Q: What does ωB97X-D3(BJ) give for gaseous HfCp2Cl2⁻ (doublet, anion of: dichlorobis(cyclopentadienyl)hafnium)?
A: The ∠(Cp_cent–Hf–Cp_cent) is 134 °.